Calculated properties

Calculations on CsLiTlBi (R3m, #160) with PBEsol yield an electron band mass of 0.25 m_e.

As measured, unstrained Ne (solid, Fm-3m) has an electron mass of 0.5 m_e (from Wannier series of CH3I impurity, impurity exciton spectra). Calculations on Ne (Im3̄m, #229) (+2% isotropic strain within the (001) plane) with r2SCAN+D3(BJ) yield an electron band mass of 0.76 m_e.

With vdW-DF-C09, we obtain for AgAlGeS₄ (I4̄, #82) (remark: doubtful) an electron band mass of 0.88 m_e.

Calculations on PtN₂ (Pa3̄, #205) (uniaxial strain ε = +1.5% along [001]) with LAK (remark: doubtful) yield an electron band mass of 0.58 m_e.

With rVV10, we obtain for C₁₂H₁₆CdN₂S₈ (C2/m, #12) an electron band mass of 1.53 m_e.

Calculations on C26H8F4N4S2 (P21/c) (at 1 GPa) with r2SCAN+D3(BJ) (remark: doubtful) yield an electron band mass of 1.58 m_e.

Calculations on Ti₂Pd₂GaSb (Ama2, #40) with PBEsol (remark: doubtful) yield an electron band mass of 1.05 m_e.

Calculations on CHF₃ (P6₃, #173) (under 8 GPa) with HSE06+D3 (remark: doubtful: two programs disagree under rVV10) yield an electron band mass of 3.30 m_e.

Calculations on alpha-SrSiO3 (C2/c) (-0.5% biaxial strain in the (010) plane) with r2SCAN yield an electron band mass of 0.47 m_e.

Calculations on Ag₂ZnSiTe₄ (I4̄2m, #121) with r2SCAN yield an electron band mass of 0.09 m_e.

Calculations on Ta₂O₅ (Pbam, #55) (uniaxial strain ε = -2% along [100]) with PBEsol yield an electron band mass of 0.70 m_e.

Calculations on WOBr4 (I4) with GLLB-SC yield an electron band mass of 1.10 m_e.

With SOGGA11, we obtain for YSc₂InN₄ (Cm, #8) an electron band mass of 0.42 m_e.

Calculations on HgZnSe₂ (Cm, #8) (Cm-type order, 54% pairs of dissimilar atoms) with r2SCAN yield an electron band mass of 0.04 m_e.

Calculations on YHCl₂ (P6₃/mmc, #194) (uniaxial strain ε = +0.5% along [11̄00]) with rVV10 yield an electron band mass of 0.79 m_e.

Calculations on Na₂TaBiO₆ (R3, #146) with PBEsol yield an electron band mass of 0.50 m_e.

Calculations on MgNa₂SnS₄ (I4̄, #82) with LDA yield an electron band mass of 0.31 m_e.

With HSE06, we obtain for Cs2InCl5 (P4/mmm) an electron band mass of 0.62 m_e.

Calculations on CBr₄ phase II (under 6 GPa) with HSE06+D3(BJ) yield an electron band mass of 1.44 m_e.

Calculations on NaLuTe₂ (P6₃/mmc, #194) with r2SCAN yield an electron band mass of 0.46 m_e.

With r2SCAN, we obtain for AuTaBr₆ (R3̄, #148) (under 4 GPa) an electron band mass of 0.89 m_e.

Calculations on C₃H₆N₈ (P1̄, #2) (+2% biaxial strain parallel to (001), zero out-of-plane strain) with r2SCAN+D3(BJ) (remark: doubtful) yield an electron band mass of 4.22 m_e.

Calculations on Ba₂SrZr₂PbO₉ (P3̄m1, #164) with PBEsol yield an electron band mass of 0.64 m_e.

With r2SCAN, we obtain for K2O (Pnma) an electron band mass of 0.40 m_e.

Calculations on C2H8FN4O4P (Cc) (-2.4% uniaxial strain along [001], other dimensions held) with rVV10 (remark: doubtful) yield an electron band mass of 3.37 m_e.

Calculations on C₃₈H₄₀Cl₆N₆O₂S₂ (P1̄, #2) with LDA (remark: doubtful: the cell isn't fully relaxed) yield an electron band mass of 0.83 m_e.

Calculations on GeH3BCl5NSi (P21/m) (at 1 GPa) with LDA yield an electron band mass of 2.14 m_e.

Calculations on C18H18Cl2N2O2 (P-1) (-3% biaxial strain in the (010) plane) with HSE06+D3(BJ) yield an electron band mass of 3.30 m_e.

Calculations on O (Pnnm, #58) with r2SCAN+D3(BJ) yield an electron band mass of 2.27 m_e.

With r2SCAN, we obtain for CaCdC₂O₆ (R3̄, #148) (in the CaMgC₂O₆ lattice) an electron band mass of 1.07 m_e.

Calculations on CaMg₂CdTe₃Se (P1, #1) with r2SCAN yield an electron band mass of 0.36 m_e.

Calculations on Cd₆S₂SeTe₃ (Cm, #8) (+2% isotropic strain within the (001) plane) with mTASK yield an electron band mass of 0.16 m_e.